Simulation summary

According to optB88-vdW, a substitutional Se impurity at the O site (Se_O) (4-fold site) in La2Ni2O5 (space group C2/c) (on 1 of 20 sublattice sites) (remark: doubtful: the moment doesn't fit the electron count, so bands are partly filled on this k-mesh) has a cell spin magnetic moment of 6.401 Bohr magnetons and a maximum local spin moment of 1.255 Bohr magnetons.
According to r2SCAN meta-GGA, Ag2WO4 (space group Pnnm) has a lattice parameter a of 6.174 angstrom, a lattice constant b of 10.13 angstrom and a c-axis length of 12.11 angstrom.
At the DFT (PBEsol) level, BaPt2P (space group I4_1/amd) shows a density of states N(E) averaged over approximately EF ± 0.4 eV of 0.383 states/eV per atom.
According to DFT-LDA, Be2Zn2CdSSe4 (space group Imm2) (remark: doubtful: it includes the strain energy of another functional's geometry) has a mixing enthalpy with respect to Imm2 Be2Cd3SSe4 and Imm2 Be2Zn3SSe4 of 6.406 meV/atom.
According to DFT (PBEsol), BaPt3As (space group Cmcm) has a bulk modulus B0 of 135 GPa.
According to BEEF-vdW, a neutral O interstitial in Ba2CaAu (space group R3m) (28-atom cell) has a density of states N(E) averaged over approximately EF ± 0.4 eV of 1.063 states/eV per atom.
According to r2SCAN meta-GGA, Zr3TiO8 (space group Cm) has a ΔEf of -3.62 eV/atom.
At the r2SCAN meta-GGA level, a (110)-oriented film of FeSi2 (≈8-Å-thick layer) shows a density of states N(E) averaged over approximately EF ± 0.2 eV of 0.669 states/eV per atom.
At the OFR2 level, Ag15In4Bi (space group P4/mmm) (remark: doubtful) shows a density of states N(E) averaged over approximately EF ± 0.4 eV of 0.319 states/eV per atom.
At the HISS level, a (101) slab of PtGaSi (space group P4/nmm) (10.1 Å thin film) (remark: doubtful: it includes the strain energy of another functional's geometry) shows a γ_surf of 1.12 J/m2.
According to DFT (PBEsol), Mg4VN4 (space group P-43m) has a density of states N(E) averaged over approximately EF ± 0.4 eV of 0.338 states/eV per atom, a spin polarization near EF of 84.29 %, an isotropic shear modulus μ (Hill approximation) of 78.34 GPa, a VRH Young's modulus of 196.5 GPa, a C11 of 248.0 GPa and a C12 of 75.83 GPa.
At the r2SCAN meta-GGA level, Bi2OS2 (space group C2/m) shows an average bond length from Bi to its 3 closest atoms of 2.450 angstrom.
According to DFT (PBEsol), Zr3GaC2 (space group P6_3/mmc) has a density of states N(E) averaged over approximately EF ± 0.4 eV of 0.298 states/eV per atom.
At the PET-OMat-S (machine-learned potential) level, Hf2CuIn (space group I4/mmm) shows a bulk modulus B0 of 107 GPa.
At the DFT (PBEsol) level, a neutral Cd self-interstitial (Cd_i) in MgCd4S5 (space group I-4m2) (pure-element reservoirs, 30-atom supercell) shows a formation energy of 2.80 eV.
According to TM, a substitutional Tl impurity at the Al site (Tl_Al) (13-fold site) in MnNi2Al3 (space group P4/mmm) (on 1 of 12 sublattice sites) has a density of states N(E) averaged over approximately EF ± 0.4 eV of 0.483 states/eV per atom, a spin polarization near EF of -1.83 %, a cell spin magnetic moment of 10.3 Bohr magnetons and a maximum local spin moment of 2.679 Bohr magnetons.
According to DFT (PBEsol), a substitutional Zr impurity at the Ca site (Zr_Ca) (6-fold site) in Ca4IrO6 (space group R-3c) (on 1 of 16 sublattice sites) has an energy of substitution of -2.39 eV.
At the r2SCAN meta-GGA level, P substituting for O (2-fold site) in BaO8Cl2 (space group Fddd) (1 in 32) shows a cell spin magnetic moment of 1 Bohr magnetons and a maximum local spin moment of 0.369 Bohr magnetons.
At the SCAN+rVV10 level, NbW2Ta (space group Immm) shows a volume of 16.4 Å3/atom.
According to r2SCAN meta-GGA, the (100) surface of FeIr8 (space group I4/mmm) (8.1 Å film) (remark: doubtful) has an E_vac − EF of 4.88 eV.
According to r2SCAN meta-GGA, a (11-20) slab of RuAgCu2 (space group P3m1) (4.0 Å thin film) (remark: doubtful) has a γ_surf of 1.63 J/m2.
At the DFT (PBEsol) level, Ni2Zr3Ge4 (space group C2/m) shows a ΔEf of -0.75 eV/atom.
According to HISS, Fe (space group Fm-3m) (remark: doubtful) has a cell spin magnetic moment of 77.6 Bohr magnetons.
At the r2SCAN meta-GGA level, a substitutional Cd impurity at the Ag site (Cd_Ag) in SrLa2Ag2Al7 (space group C2/m) (on 1 of 6 sublattice sites) shows a lattice parameter a of 9.937 angstrom, a lattice constant b of 5.736 angstrom, a c-axis length of 9.638 angstrom, an avg. dopant–NN distance (6 neighbors) of 2.822 angstrom and a volume change per atom of 0.669 %.